Calculated properties

We ran mBJ on Sc2S2Se [Immm] and found that its effective mass of electrons is 0.61 mₑ.